First-principles data

Q: What does DFT (PBEsol) give for equiatomic cobalt-iron (space group Pm-3m) (tensile loading in the [110] direction, uniaxial stress state) (remark: not checked against measurements; approximate; only a few wavevectors were tested)?
A: The critical true stress σ_c (elastic instability occurs first) is 30.1 GPa and the tensile engineering strain at first instability is 13.4 %.

Task: estimate the DFT (r2SCAN) result for niobium disilicide (space group P6222) (C40 structure, (11-20)[0001] shear, all other stress components relaxed) (remark: not checked against measurements; approximate; only a few wavevectors were tested).
Answer: critical true stress σ_c (elastic instability occurs first) 23.8 GPa and γ_eng at first instability 20.8 %

Task: estimate the DFT (r2SCAN) result for gallium sesquioxide (space group C2/m) (isostructural with β-Ga2O3, b < c < a setting, β = 104°, uniaxial deformation normal to (010) without Poisson relaxation) (remark: not checked against measurements; approximate; only a few wavevectors were tested).
Answer: critical true stress σ_c (elastic instability occurs first) 17.9 GPa and tensile engineering strain at first instability 6.1 %

Q: What does DFT (r2SCAN) give for barium difluoride (space group Fm-3m) (fluorite structure, (001)[100] shear, other stress components relaxed) (remark: not checked against measurements; approximate; only a few wavevectors were tested)?
A: The ideal strength (true stress, limited by phonon instability) is 7.05 GPa and the γ_eng at first instability is 29.3 %.

Task: estimate the DFT (r2SCAN) result for cadmium(II) telluride (space group F-43m) (under uniaxial compression along [100], all other stress components relaxed) (remark: not checked against measurements; approximate; only a few wavevectors were tested).
Answer: ideal strength (true stress, limited by phonon instability) 3.13 GPa and engineering compression strain at which the crystal first becomes unstable 28.4 %

Q: What does DFT (r2SCAN) give for platinum dialuminide (space group Fm-3m) (fluorite-type structure, at 8 GPa hydrostatic pressure, shear on (001) along [110] with other stresses relaxed, stress and strain relative to the pressurized state) (remark: not checked against measurements; approximate; only a few wavevectors were tested)?
A: The ideal strength (true stress, limited by phonon instability) is 4.20 GPa and the γ_eng at first instability is 8.7 %.